## gaseous ZrCl3(OCH2CF3), name: trichloro(2,2,2-trifluoroethoxo)zirconium
PBE0-D3(BJ)//ωB97X-D3(BJ) results
remark: not checked against measurements
vertical ionization energy: 11.12 eV
adiabatic ionization energy (the cation is rearranged): 10.46 eV
vertical electron affinity: 0.53 eV
adiabatic electron affinity: 1.28 eV
anion vertical detachment energy: 2.28 eV

## amorphous In-Zn oxide (In:Zn = 1:3), O atom (neighbours In at 2.06 Å (which has 6 O), In at 2.07 Å (4 O), In at 2.25 Å (6 O); 2.73 Å from the defect) at an O vacancy (charge +1; the missing O was bonded to 1 In and 3 Zn; nearest metals In at 1.9 Å, Zn at 2.2 Å, Zn at 2.5 Å, Zn at 2.5 Å and In at 3.3 Å)
HSE06 on r2SCAN geometries results
remark: not checked against measurements; a learned potential made the glass; it may ionize in a larger cell; this form is never the stable one in HSE06
isotropic ¹⁷O hyperfine coupling: -76.4 MHz
principal ¹⁷O hyperfine value (smallest in size): -67.0 MHz
principal ¹⁷O hyperfine value (middle in size): -67.2 MHz
principal ¹⁷O hyperfine value (largest in size): -95.0 MHz

## vacuum-separated HfO2 (111) slab containing 5 cation layers and constructed from the monoclinic structure (space group P21/c), biaxially strained by -3%, no adsorbates
LDA on r2SCAN+rVV10 geometries results
remark: not checked against measurements
surface energy (mean of both faces, relative to the equally strained crystal): 1.6 J/m2
energy relative to the bulk monoclinic (P21/c) phase without strain: 491.0 meV per cation
energy of the equally strained crystal that it was cut from relative to the bulk monoclinic (P21/c) phase without strain: 40.9 meV per cation
magnitude of the difference between its faces' vacuum levels: 0.00 eV

## H-terminated GaN(0001), reaction In(CH3)3(g) + H* → In(CH3)2* + CH4(g) (exchange with a surface group; the molecule's C atom bonds to the surface group's H atom, and the rest of the molecule stays on the surface) at a surface Ga atom, three out of four top-layer atoms carry H, 1.05 nm² simulation cell
transition-state theory on r2SCAN+rVV10 results
remark: not checked against measurements; other bonds change too
log10 of the rate of crossing the barrier in s⁻¹ (from the gas at 1 Torr, per free site, 700 °C): -3.9
log10 of the rate of crossing the barrier in s⁻¹ (from the gas at 1 Torr, per free site, 900 °C): -3.2
log10 of the rate of crossing the barrier in s⁻¹ (from the gas at 1 Torr, per free site, 1100 °C): -2.6

## clean β-Si3N4(0001) slab, C atom (in C3H8Si; bonded to 3 H and Si; one of 2 alike) of reacted SiMe3Cl (split into C3H8Si (on N and Si), H (on N) and Cl (on Si)), adsorbate coverage of 0.67 per nm²
r2SCAN ΔSCF on r2SCAN+rVV10 geometries results
remark: not checked against measurements; the surface is metastable, as it has a lower form; other products may be lower
core-level C 1s binding-energy shift (relative to C bonded to 3 H and Si in gaseous SiMe3Cl): -0.75 eV
initial-state part of the C 1s shift (relative to C bonded to 3 H and Si in gaseous SiMe3Cl): 0.36 eV
final-state (screening) part of the C 1s shift (relative to C bonded to 3 H and Si in gaseous SiMe3Cl): -1.11 eV

## Si substituting for Mo at the coincidence interface of tetragonal MoSi2(110) with Ti-terminated TiN(111), substituting for Mo 1.0 Å from the interface plane, one antisite atom per 0.71 nm², matched at 4:9 surface cells, rotated by 0.1°, TiN strained by 0.9% and 0.6%
r2SCAN meta-GGA results
remark: not checked against measurements; an idealized interface, with no sites tried inside the TiN
segregation energy from a substitutional site in bulk MoSi2 (negative if bound): -2.64 eV

## Ge(110) surface covered with adsorbed hydrogen, reaction Si2H6(g) + H* → SiH3* + SiH4(g) (exchange with a surface group; the molecule's Si atom gives one of its own H atoms to the leaving group, and takes the surface's) at a surface Ge atom, surface supercell of 1.36 nm²
rev-vdW-DF2//r2SCAN+rVV10 results
remark: not checked against measurements
adsorption energy before reaction (negative if bound): -0.24 eV
reaction energy (from the separated reactants to the separated products): -0.36 eV
reaction energy (from the separated reactants to the adsorbed products, before desorption): -0.52 eV
desorption energy of the gaseous product: 0.16 eV

## Si(100)-(2×1) with the dangling bond of every dimer atom saturated by one H, C atom (in C5H5Co; bonded to H, 2 C and Co; one of 5 alike) of the adsorbed product of the step Si-H* + CoCp2 → Si-Co(C5H5)* + CpH, adsorbate coverage of 0.85 per nm²
HSE06 ΔSCF on r2SCAN+rVV10 geometries results
remark: its lab check passed, but had no case like this; the product may have lower forms; less sure, as electrons probably drifted into a level that the hole pulls down
core-level C 1s binding energy (from the vacuum level of the adsorbate-free surface, calibrated to one measured line): 289.37 eV

## clean Ru(0001) surface, reaction C2H3O2* → C2H3O* + O* at a full inhibitor layer of acetic acid (bound by AcOH → C2H3O2* + ½ H2; 7.6 per nm²), supercell area of 1.57 nm²
transition-state theory on optB88-vdW//r2SCAN+rVV10 results
remark: r2SCAN+rVV10 missed its lab check on layers' densities and losses; faster ways of decomposing weren't searched; other bonds change too; the product can fall back, so it assumes a further step that takes 1 s; the products may lie far above their lowest places
log10 of the net rate per site in s⁻¹, ignoring competing reactions (150 °C): -24.3
log10 of the net rate per site in s⁻¹, ignoring competing reactions (250 °C): -19.7
log10 of the net rate per site in s⁻¹, ignoring competing reactions (350 °C): -16.5
log10 of the net rate per site in s⁻¹, ignoring competing reactions (450 °C): -14.2

## α-cristobalite SiO2(101) with 4.9 Si-H per nm², surface O atom (bonded to 2 Si; 1.5 Å below the surface's top heavy atom; one of 4 alike)
r2SCAN on r2SCAN+rVV10 geometries results
Bader charge of O (ground state): -1.62 e
Bader charge of O (with the core hole, counting its charge): -0.90 e

## amorphous InGaZnO4 with one O atom replaced by F, net charge +1, twofold-coordinated fluoride, Ga–F = 1.97 Å, Zn–F = 1.98 Å
r2SCAN meta-GGA results
remark: a learned potential made the glass
highest harmonic wavenumber of the defect's atoms, with the host held: 367 cm-1
Bader charge of that F: -0.79 e

## O_i point defect near the interface of a-Al2O3 on a-InGa3Zn2O8, d = 1.6 Å from interface 2 into a-InGa3Zn2O8, bonding: 1 O (q = +2), 2 Ga + 1 Zn (q = -2)
HSE06 hybrid DFT results
remark: one site in one model; shallow levels aren't counted; includes a wider rearrangement of the stack
stable charge with the Fermi level at the VBM of amorphous InGa3Zn2O8: 2 e
stable charge with the Fermi level at the CBM of amorphous InGa3Zn2O8: -2 e